First-principles data

Formula & Symmetry & Functional & Lowest optical-branch frequency at the BZ center (negative for an imaginary mode) [1/cm] \\
\hline
BiPSeTe2 & R3m & PET-OMat-S+D3(BJ) (machine-learned potential) & 48.16 \\